Computed values

* SnGeSTe (Pm): r²SCAN+rVV10 electron effective mass m* 0.30 m₀
* ZnSc2O4 (Fd-3m), In atom occupying a Zn lattice site, 1/4 substitution: r²SCAN+D3(BJ)-ATM (remark: doubtful) net μ_spin per cell 0.208 μB, maximum site-projected spin moment 0.035 μB